First-principles data

Q: What does r2SCAN give for the (1 0 0) surface plane of RuCo4Ni2 [#107] (film thickness 3.8 Å)?
A: The calculated band gap is 0.0 eV.

Task: estimate the HISS result for the (1 0 1) surface plane of Fe8Si [#139] (film thickness 6.2 Å).
Answer: calculated band gap 0.0 eV

Q: What does PBEsol give for NiAgCu5 [#107]?
A: The calculated band gap is 0.0 eV.

Task: estimate the HISS result for the (010) surface of Cd3Se2Te [Imm2] (13.2 Å film).
Answer: calculated band gap 2.1 eV

Task: estimate the HISS result for Zr2AuC [Cmcm].
Answer: calculated band gap 0.0 eV

Task: estimate the HSE06 result for KLaYMnO5 [#44] (remark: doubtful).
Answer: calculated band gap 1.1 eV

Q: What does PBEsol give for Cs4Mg2Cd2SbAs3 [#42]?
A: The calculated band gap is 0.5 eV.

Task: estimate the r2SCAN result for the (10-11) surface plane of Mo2Al [#164] (film thickness 6.6 Å).
Answer: calculated band gap 0.0 eV